Computed values

C replacing O, plus added F, near the interface of an amorphous Al2O3 layer on amorphous InGaZnO4, d_int = 1.2 Å (in a-InGaZnO4, from interface #1)
functional: r²SCAN
remark: one site in one model; one charge is only metastable; the glass itself may hold the carrier; a nearby site is lower; a lower state of another sort isn't counted; includes a wider rearrangement of the stack; the same calculation in HSE06 missed its lab check
(+3/+1) charge transition level above the VBM of amorphous InGaZnO4: 2.50 eV

an O vacancy near the interface of amorphous SiO2 on amorphous InGaZnO4 (model 2), 1.7 Å into the amorphous SiO2 from interface 1
functional: HISS
remark: one site in one model; a metastable level in HSE06; a nearby site is lower; a lower state of another sort isn't counted; includes a wider rearrangement of the stack; the same calculation in HSE06 missed its lab check
(+2/+1) charge transition level above the VBM of amorphous InGaZnO4: 3.13 eV
(+1/0) charge transition level above the VBM of amorphous InGaZnO4: 2.62 eV